When CdZn3Hg2S5Se (Cm, No. 8) is calculated with DFT (LDA), the volume is 21.9 Å³/atom.